Simulation summary

## wurtzite gallium(III) nitride, Cd_Ga–V_N pair, charge +1, spin 1/2, about Cs symmetry, nucleus: Ga with 4 N at 1.93 to 1.99 Å, 6.23 Å from the atom with the most spin, mean of 2 alike
DFT-HSE06 results
remark: this charge is never the stable one
⁶⁹Ga quadrupole coupling constant: 12.7 MHz
EFG asymmetry parameter η: 0.47
site spin magnetisation (Voronoi-cell integration): 0.003 electrons
spin-up minus spin-down s occupation in the atom's PAW sphere: 0.001 electrons
p-projected spin magnetization within the atom's PAW sphere: 0.002 electrons
atomic d spin population ρ_d (PAW sphere): 0.001 electrons

## hydroxylated α-quartz SiO2(0001) (9.7 geminal OH/nm²), C atom (in C4H12N, which has no bond to the surface; bonded to 3 H and C; one of 2 alike) of reacted HNEt2 (turned into C4H12N (with H from the slab, with no bond to the surface)), surface concentration Γ = 0.70 nm⁻²
HSE06 ΔSCF on r2SCAN+rVV10 geometries results
remark: its lab check passed, but had no case like this; other products may be lower
C 1s binding energy (referenced to the vacuum level of the adsorbate-free surface, calibrated to one measured line): 291.04 eV

## amorphous Ga2O3, O atom (bonded to 3 Ga; 3.33 Å from the defect) at an O vacancy (charge +2; the missing O was bonded to 3 Ga; nearest metals Ga at 1.6 Å, Ga at 2.5 Å, Ga at 2.7 Å, Ga at 3.2 Å and Ga at 3.3 Å)
DFT-r2SCAN results
remark: such values missed their lab check; a learned potential made the glass
electric quadrupole coupling constant C_Q of the O-17 nucleus: 5.75 MHz
EFG asymmetry parameter η: 0.59

## (100)-oriented Si0.5Ge0.5 in the 2×1 dimer reconstruction with one chemisorbed H at every dimer atom, surface Ge atom (bonded to H, Si and Ge, and to S of the adsorbate; 0.1 Å below the adsorbate-free surface's top heavy atom) beside reacted SF4 (split into F3S (on Ge) and F (on Si)), surface concentration Γ = 0.82 nm⁻²
r2SCAN ΔSCF on r2SCAN+rVV10 geometries results
remark: its lab check passed, but had no case like this; one random arrangement of the alloy; a 3p hole stands in for the 3d one; other products may be lower
Ge 3d5/2 binding energy (referenced to the vacuum level of the adsorbate-free surface, calibrated to one measured line): 34.27 eV
Ge 3d5/2 core-level shift with respect to the substrate line: 0.63 eV
initial-state contribution to the substrate-referenced germanium 3d5/2 binding-energy shift: 0.37 eV
core-hole screening contribution to the Ge 3d5/2 BE shift relative to the substrate signal: 0.26 eV

## clean (110)-oriented GaAs surface, neutral Be atom on Ga's site, in-plane supercell area 1.35 nm²
r2SCAN+rVV10 results
q_Bader(Be), first atomic layer: 1.57 e
Bader atomic charge of Be in layer 2: 1.56 e
q_Bader(Be), third atomic layer: 1.57 e
net atomic charge of Be from Bader analysis, fourth atomic layer: 1.57 e
Bader charge of the Be atom in the sixth atomic layer: 1.57 e

## gaseous LaEt3, name: triethyllanthanum
ωB97M-V without VV10//ωB97X-D3(BJ) results
remark: not checked against measurements
static isotropic electronic polarizability α_iso: 19.7 Å^3

## non-crystalline HfO2 carrying 6.7 OH per nm² of surface, surface O atom (bonded to Hf, and to C of the adsorbate; accepting an H bond from O; 1.4 Å below the adsorbate-free surface's top heavy atom) beside reacted CF2 (turned into CHF2 (with H from the slab, on Hf and O)), surface concentration Γ = 0.84 nm⁻²
r2SCAN ΔSCF on r2SCAN+rVV10 geometries results
remark: its lab check passed, but had no case like this; one small patch, and a learned potential made the glass; other products may be lower
O 1s binding energy (referenced to the vacuum level of the adsorbate-free surface, calibrated to one measured line): 536.47 eV
O 1s core-level shift with respect to the substrate line: 2.12 eV
initial-state contribution to the substrate-referenced oxygen 1s binding-energy shift: 0.78 eV
core-hole screening contribution to the O 1s BE shift relative to the substrate signal: 1.34 eV

## epitaxial Al0.25Ga0.75N constrained to the in-plane lattice of its GaN(0001) substrate, Ga atom (bonded to 3 N at 1.95 to 2.00 Å; 1.9 Å from the defect's centre; 6.1 Å into the GaN from the interface at the Ga face (0001) of GaN) at an N vacancy (charge 0; spin moment 1 μB; 6.2 Å into the GaN from the interface at the N face (000-1) of GaN) in a stack
PBEsol ΔSCF on HSE06 geometries results
remark: atoms' shifts narrowly missed their lab check; one small model of the interface; the alloy is an ordered stand-in; the mean of any spin-split line
ΔE_B(Ga 2p) relative to the same atom in the defect-free system: -0.22 eV